[ωB97M(2) with measured sublimation enthalpies] the reaction Zn(C2H5)2(g) + 1/2 [NiCl2]2(g) → Ni(s) + ZnCl2(g) + C2H4(g) + C2H6(g) (remark: the same calculation in ωB97M-V missed its lab check): reaction enthalpy at 298 K = -1.93 eV
[ωB97M(2) with measured sublimation enthalpies] reaction 1/2 [Cu(Me-amd)]2(g) → Cu(s) + 1/2 HMe-amd(g) + 1/2 CH3CHNCH3(g) + 1/2 HCN(g), HMe-amd: N,N'-dimethylacetamidine, Me-amd: N,N'-dimethylacetamidinate (remark: the same calculation in ωB97M-V missed its lab check): reaction enthalpy at 298 K = 0.53 eV
[ωB97M-V with measured sublimation enthalpies] deposition of solid W from gaseous W(CO)6 and HCHO by W(CO)6 + 18 HCHO → W + 6 C2H6 + 12 CO2, with all other species gaseous (remark: this method missed its lab check): reaction enthalpy at 298 K = -24.73 eV
[ωB97M-V with measured sublimation enthalpies] reaction Ru(C6H6)(chd)(g) + 3/2 HCHO(g) → Ru(s) + C6H6(g) + 3 C2H2(g) + 3/2 CO(g) + 5/2 H2(g), chd: 1,3-cyclohexadiene (remark: this method missed its lab check): reaction enthalpy at 298 K = 5.11 eV